RPBE predicts that diffusion of the pair of substitutional S and a vacancy on Al sites along the Σ5 (310)[001] symmetric tilt grain boundary in CsCl-type IrAl (remark: not checked against measurements) has a segregation energy from the same defect in bulk IrAl (negative if bound) of -1.88 eV.